Simulation summary

1. La₅InSe₄ (I4/m), uniaxial strain ε = +2% along [110]: PET-OMat-S (machine-learned potential) total energy per atom referenced to zero strain 2.213 meV/atom, uniaxial normal stress (compression negative) 1.201 GPa
2. Sr₂CuO₃ (Immm): BEEF-vdW electronic density of states near the Fermi level (within about 0.2 eV) 0.131 states/eV per atom